Formula & Method & Remark & Result \\
\hline
the reaction CH3C(CH2)O* + O* → CH2C(CH2)O* + OH* on Ru(10-15) & harmonic transition-state theory on r²SCAN+rVV10//rev-vdW-DF2 & the same calculation in rev-vdW-DF2 missed its lab check on barriers; the barrier may be too low, as DFT didn't follow the whole path & log10 of the forward rate coefficient in s⁻¹ per surface site at 200 °C, for unit coverages of the reactants -1.3; log10 of the forward rate coefficient in s⁻¹ per surface site at 300 °C, for unit coverages of the reactants 1.1; log10 of the forward rate coefficient in s⁻¹ per surface site at 400 °C, for unit coverages of the reactants 2.7; log₁₀(k_−1/s⁻¹), reverse step, per site with θ = 1 for each reacting adsorbate, T = 300 °C 1.7 \\
decomposition of surface-bound MoO2F to surface-bound MoOF and oxygen adatom on Mo(111) & harmonic transition-state theory on r²SCAN+rVV10//rev-vdW-DF2 & the same calculation in rev-vdW-DF2 missed its lab check on barriers & decadic logarithm of the forward rate coefficient in s⁻¹ at 200 °C 1.2; decadic logarithm of the forward rate coefficient in s⁻¹ at 300 °C 3.3; decadic logarithm of the forward rate coefficient in s⁻¹ at 400 °C 4.8; log₁₀(k_−1/s⁻¹), reverse step, per site with θ = 1 for each reacting adsorbate, T = 300 °C 7.2 \\